DFT results

When monoclinic CuSn$_{2}$Sb$_{3}$ (space group Cc) is calculated with r²SCAN+rVV10, the average energy of a set of vacancies is 1.16 eV.
When Ni3In (space group P63/mmc) is calculated with DFT-r2SCAN, the average energy of a set of vacancies is 1.17 eV.
When orthorhombic ScCoSi (space group Pnma) is calculated with DFT-r2SCAN, the average energy of a set of vacancies is 2.43 eV.
We ran DFT-r2SCAN on tetragonal MnFe$_{2}$Co (space group I4/mmm) and found that its average energy of a set of vacancies is 2.13 eV.
When rhombohedral Ni$_{3}$Si$_{4}$ (space group R-3m) is calculated with DFT-r2SCAN, the average energy of a set of vacancies is 1.43 eV.
We ran DFT-r2SCAN on orthorhombic Ti$_{2}$AlSi$_{3}$ (space group Amm2) and found that its average energy of a set of vacancies is 1.80 eV.
When LaCu2Al3 (space group P6/mmm) is calculated with DFT-r2SCAN, the average energy of a set of vacancies is 1.40 eV.
We ran DFT-r2SCAN on ThGe (space group Fm-3m) and found that its average energy of a set of vacancies is 3.58 eV.
When tetragonal Sn$_{3}$Ge (space group P-4m2) is calculated with DFT-r2SCAN, the average energy of a set of vacancies is 1.78 eV.
We ran DFT-r2SCAN on rock-salt yttrium bismuthide and found that its average energy of a set of vacancies is 2.61 eV.
We ran DFT-r2SCAN on orthorhombic NbRhSi (space group Pnma) and found that its average energy of a set of vacancies is 2.75 eV.
When orthorhombic TiNi$_{6}$Zn (space group Cmmm) is calculated with DFT-r2SCAN, the average energy of a set of vacancies is 1.22 eV.
When orthorhombic CaMgZn (space group Amm2) is calculated with DFT-r2SCAN, the average energy of a set of vacancies is 0.88 eV.
We ran DFT-r2SCAN on monoclinic Ti$_{2}$NiSi$_{2}$ (space group C2/m) and found that its average energy of a set of vacancies is 1.84 eV.
We ran DFT-r2SCAN on Ti2MoSi6 (space group C222) and found that its average energy of a set of vacancies is 2.38 eV.
When Pr₂NdSi₂ (space group P4/mbm, no. 127) is calculated with DFT-r2SCAN, the average energy of a set of vacancies is 1.70 eV.
When tetragonal Fe$_{3}$Ni$_{4}$Ga (space group I4/mmm) is calculated with DFT-r2SCAN, the average energy of a set of vacancies is 1.21 eV.
We ran DFT-r2SCAN on YPd2In2 (space group P21/m) and found that its average energy of a set of vacancies is 1.14 eV.
When hexagonal Fe$_{6}$Ge$_{2}$Si (space group P-62m) is calculated with DFT-r2SCAN, the average energy of a set of vacancies is 0.88 eV.
When tetragonal LiNi$_{4}$Ge$_{2}$ (space group P4$_{2}$/mnm) is calculated with DFT-r2SCAN, the average energy of a set of vacancies is 1.44 eV.
When orthorhombic ScCoGa$_{4}$ (space group Cmcm) is calculated with DFT-r2SCAN, the average energy of a set of vacancies is 0.64 eV.
When monoclinic Ca$_{2}$Pd$_{2}$Al (space group C2/c) is calculated with DFT-r2SCAN, the average energy of a set of vacancies is 1.56 eV.
When monoclinic FeNiSb$_{4}$ (space group P2/m) is calculated with DFT-r2SCAN, the average energy of a set of vacancies is 1.80 eV.
When hexagonal Ni$_{3}$Ge (space group P6$_{3}$/mmc) is calculated with DFT-r2SCAN, the average energy of a set of vacancies is 1.08 eV.